First-principles data

Q: What does DFT (PBEsol) give for the tantalum molybdenum tungsten boride TaMo3W4B4 (Amm2) (remark: doubtful: the cell and its end members may not have kept one structure)?
A: The mixing energy relative to TaWB and MoWB in the P4/mbm structure is -2.683 meV atom⁻¹.